Simulation summary

With DFT-r2SCAN, we obtain for HfZr2Ge2 (P4/mbm) a theoretical bandgap energy of 0.0 eV.
Calculations on Ni5PdAl6 (No. 65) with DFT-r2SCAN yield a theoretical bandgap energy of 0.0 eV.
Calculations on RbSb2(PO4)(SO4)2 (P-1) with DFT-HSE06 yield a theoretical bandgap energy of 5.6 eV.
Calculations on CuAl2O4 (No. 227) with DFT-HSE06 yield a theoretical bandgap energy of 2.7 eV.
Calculations on RbLiCo2Br8 (P-1) with DFT-HSE06 yield a theoretical bandgap energy of 2.0 eV.
Calculations on BaSrAgSb (No. 216) with DFT-HSE06 yield a theoretical bandgap energy of 0.4 eV.
With DFT-HSE06, we obtain for Sr3Re2O9 (No. 166) a theoretical bandgap energy of 0.0 eV.
Calculations on LiCa2MnH6 (No. 225) with DFT-HSE06 yield a theoretical bandgap energy of 3.6 eV.
Calculations on CsPtWO6 (Imma) with DFT-r2SCAN yield a theoretical bandgap energy of 0.0 eV.
Calculations on Ac2Ta2O7Cl2 (No. 12) with DFT-r2SCAN yield a theoretical bandgap energy of 3.4 eV.
With DFT-r2SCAN, we obtain for Rb3Pa3UN8 (No. 166) a theoretical bandgap energy of 1.8 eV.
With DFT-HSE06, we obtain for NiTi4(PO4)6 (No. 148) a theoretical bandgap energy of 4.3 eV.